First-principles data

amorphous InGaZnO4 quenched at 3 K/ps, Zn atom (neighbours O at 1.89, 1.98 and 2.00 Å; nearest metal Ga at 2.78 Å; 2.04 Å from the defect) at an O vacancy (charge +1; the missing O was bonded to 1 Ga and 2 Zn; nearest metals Ga at 1.5 Å, Zn at 2.0 Å, Zn at 2.0 Å, Ga at 2.9 Å and Ga at 3.0 Å) by HSE06 on r²SCAN geometries (remark: not checked against measurements; a learned potential made the glass; the isotropic part lacks core polarization; this form is never the stable one in HSE06) → a_iso(⁶⁷Zn) 86.0 MHz, principal ⁶⁷Zn hyperfine coupling constant of smallest magnitude 78.0 MHz, principal ⁶⁷Zn hyperfine coupling constant of intermediate magnitude 80.0 MHz, zinc-67 principal hyperfine parameter A of largest magnitude 100 MHz
α-quartz SiO2(0001) with a geminal silanol density of 9.7 nm⁻², etch step (*O)2SiF2 + H2O(g) + H2O(g) → (*O)SiF2(OH) + *OH + H2O(g) (H2O breaking the Si-O back bond, with a second H2O as the proton's relay), 1.44 nm² surface cell by HSE06-D3(BJ)//r²SCAN+rVV10 (remark: not checked against measurements) → coadsorption energy E_coads of both reactant molecules (negative = bound) -1.17 eV, E_rxn (non-interacting products minus non-interacting reactants) 0.09 eV, ΔE on going from isolated reactants to isolated products at the preferred site among those tested -0.33 eV, adsorbed product complex energy with respect to the isolated reactants -0.50 eV